Calculated properties

Crystal; Case; Theory; Remark; Removal energy of the most easily removed site found, with surface species providing any ligands [eV]
Si(100)-(2×1), with one Cl on each dimer atom, after replacing 0.8 Cl per nm² by F; removal of one surface atom as SiF(g), 1.18 nm² cell; RPBE//r2SCAN+rVV10; "not checked against measurements; an upper bound"; 5.15
Cl-terminated Si₀.₅Ge₀.₅(100)-(2×1) (one Cl per dimer atom) after adsorption of 6.5 O atoms/nm²; removal of one surface atom as SiO(g), in-plane supercell area: 1.23 nm2; r2SCAN+rVV10; "not checked against measurements; a rebuilt layer, which a real surface needn't reach; an upper bound; one random arrangement of the alloy"; 4.00
initially clean Cu(111) after adsorption of 6.1 Br atoms per nm²; removal of one surface atom as CuBr(g), in-plane supercell area: 0.66 nm2; r2SCAN+rVV10; "not checked against measurements; an upper bound"; 4.71